When the (100) surface plane of MgMo₂O₅ (space group Cmcm, #63) (MgMo₂O₅-terminated, with MgMo₂O₅ beneath) is calculated with r²SCAN+U, the Δz of surface Mg (positive away from the slab center) is -0.18 Å and the Δz of surface Mo (positive away from the slab center) is -0.04 Å.
When the (010) surface plane of ordered Hg₀.₂₅Zn₀.₇₅S (space group Pmn2₁, #31) (Zn₂S₂-terminated, with S beneath) is calculated with r²SCAN, the Δz of surface Zn (positive away from the slab center) is -0.55 Å and the Δz of surface S (positive away from the slab center) is 0.14 Å.
We ran r²SCAN on the (001) surface plane of Sc₂CoSi₂ (space group C2/m, #12) (Sc-terminated, with Si beneath) and found that its Δz of surface Sc (positive away from the slab center) is -0.03 Å.
We ran r²SCAN on the (203) surface plane of K₆Pb₂O₅ (space group P-1, #2) (terminated by Pb (out of PbO), with a half layer of K₁₂Pb₂O₈, O (out of PbO) and PbO beneath) and found that its Δz of surface Pb (positive away from the slab center) is 0.31 Å.
We ran r²SCAN+rVV10 on the (010) surface plane of C₆H₅Br₃Se (space group C2/c, #15) (terminated by 2 H, with 2 H, 4 C, C₂H₂, C₂H₂ and 4 C beneath) and found that its Δz of surface H (positive away from the slab center) is -0.02 Å.
When the (001) surface plane of CaCr₂P₂ (space group I4/mmm, #139) (terminated by a half layer of Ca, with P beneath) is calculated with r²SCAN, the Δz of surface Ca (positive away from the slab center) is -0.40 Å.
When the (101) surface plane of CaMg₄Ag (space group Pmma, #51) (terminated by a half layer of Mg, with Ca beneath) is calculated with r²SCAN, the Δz of surface Mg (positive away from the slab center) is -0.04 Å.
We ran r²SCAN on the (102) surface plane of ZnPt(CN)₄ (space group P4₂/mcm, #132) (terminated by N (out of CN), with C (out of CN) and CN beneath) and found that its Δz of surface N (positive away from the slab center) is -1.86 Å.
When the (001) surface plane of SrSi(AsO₄)₂ (space group C2/m, #12) (terminated by a half layer of Sr, with O beneath) is calculated with r²SCAN, the Δz of surface Sr (positive away from the slab center) is -0.39 Å.
When the (001) surface plane of Bi₂ZnF₁₂ (space group P-1, #2) (F-terminated, with F and F beneath) is calculated with r²SCAN+rVV10, the Δz of surface F (positive away from the slab center) is 0.02 Å.
When the (001) surface plane of Zn₂GeAs₄ (space group Pnma, #62) (terminated by 2 As, with 2 Zn beneath) is calculated with r²SCAN, the Δz of surface As (positive away from the slab center) is 0.20 Å.
When the (110) surface plane of Mn₅Si₂ (space group P4₁2₁2, #92) (Mn₈Si₂-terminated, with Mn beneath) is calculated with r²SCAN, the Δz of surface Si (positive away from the slab center) is 0.06 Å.